Ba7SrPb6Ti2O24 [R32] by HSE06 => formation energy per atom -2.05 eV per atom
InSi4S [R-3m] by HSE06 => calculated VBM–CBM gap 1.43 eV
PaTa2 [I4/mmm] by r2SCAN => incompressibility 138 GPa
AlSiNTe2 [P3m1] by HSE06 => calculated E_g (direct) 1.29 eV, bandgap calculated with spin–orbit coupling (SOC) 0.79 eV
Cu(NO3)2 [R-3], (02-21) surface by r2SCAN+U+rVV10 => valence band maximum below the vacuum level 7.83 eV
YNiGa3Ge [I4mm] by r2SCAN => formation energy per atom -0.53 eV per atom
Mg2Al2Si6C7O3 [P-3m1], (01-11) facet by r2SCAN+rVV10 => surface energy σ 3.06 J/m²
Pd17Se15 [Pm-3m] by LDA => total magnetic moment per atom 0.00 μ_B/atom
Cs2Ge2Se5 [P-43m] by r2SCAN+rVV10 => self-trapping energy for holes 0.27 eV, single-particle level of the hole polaron measured from the VBM 0.63 eV
Ir2B [P63/mmc] by r2SCAN => mean atomic volume 11.8 Å^3/atom
Bi2TeO6 [P42/mnm] by HSE06 => calculated E_g (direct) 2.74 eV, bandgap calculated with spin–orbit coupling (SOC) 2.32 eV
LuPd7 [Fm-3m] by r2SCAN => mean atomic volume 15.7 Å^3/atom